Calculated properties

compound & symmetry & theory & result \\
\hline
HfRuPtZn & F$\bar{4}$3m, no. 216 & DFT (r2SCAN) & Zn 3d orbital occupancy per atom 10; centre of gravity of the occupied Zn 3d states with respect to the Fermi energy -7.45 eV \\
SrAt$_2$·2H$_2$O & C2/c, no. 15 & DFT (r2SCAN) & O 2p orbital occupancy per atom 5.0; band center ε_2p − E$_{VBM}$ of occupied O states -6.64 eV; H 1s orbital occupancy per atom 0.4; band center ε_1s − E$_{VBM}$ of occupied H states -9.06 eV; At 6p orbital occupancy per atom 5.7; band center ε_6p − E$_{VBM}$ of occupied At states -1.56 eV \\
MgAlCrS$_4$ & Imma, no. 74 & DFT (r2SCAN) & Al 3p orbital occupancy per atom 1.6; Cr 3d orbital occupancy per atom 4.6; band center ε_3d − E$_{VBM}$ of occupied Cr states -2.00 eV; S 3p orbital occupancy per atom 4.9; band center ε_3p − E$_{VBM}$ of occupied S states -2.53 eV \\
Mg$_3$Ni$_8$Sn & R3m, no. 160 & DFT (r2SCAN) & Ni 3d orbital occupancy per atom 8.9; centre of gravity of the occupied Ni 3d states with respect to the Fermi energy -1.88 eV; Sn 5s orbital occupancy per atom 1.6; centre of gravity of the occupied Sn 5s states with respect to the Fermi energy -8.27 eV; Sn 5p orbital occupancy per atom 3.2; centre of gravity of the occupied Sn 5p states with respect to the Fermi energy -4.48 eV \\
Ir$_2$CuSn & Fm$\bar{3}$m, no. 225 & DFT (r2SCAN) & Ir 5d orbital occupancy per atom 8.3; centre of gravity of the occupied Ir 5d states with respect to the Fermi energy -2.85 eV; Cu 3d orbital occupancy per atom 9.7; centre of gravity of the occupied Cu 3d states with respect to the Fermi energy -2.46 eV; Sn 5s orbital occupancy per atom 1.3; centre of gravity of the occupied Sn 5s states with respect to the Fermi energy -9.09 eV \\
K$_2$PdBr$_2$Cl$_2$ & Cmmm, no. 65 & r2SCAN+rVV10 & K 3p orbital occupancy per atom 6.0; band center ε_3p − E$_{VBM}$ of occupied K states -12.30 eV; Pd 4d orbital occupancy per atom 8.8; band center ε_4d − E$_{VBM}$ of occupied Pd states -1.62 eV; Br 4p orbital occupancy per atom 5.5; band center ε_4p − E$_{VBM}$ of occupied Br states -1.86 eV \\
Fe$_3$Ge$_2$ & R$\bar{3}$m, no. 166 & DFT (r2SCAN) & Fe 3d orbital occupancy per atom 6.8; centre of gravity of the occupied Fe 3d states with respect to the Fermi energy -2.78 eV; Ge 4s orbital occupancy per atom 1.5; centre of gravity of the occupied Ge 4s states with respect to the Fermi energy -9.32 eV; Ge 4p orbital occupancy per atom 3.0; centre of gravity of the occupied Ge 4p states with respect to the Fermi energy -3.92 eV \\
Na$_3$Ba$_2$NpO$_6$ & C2/m, no. 12 & r2SCAN+U & O 2p orbital occupancy per atom 5.0; band center ε_2p − E$_{VBM}$ of occupied O states -2.75 eV \\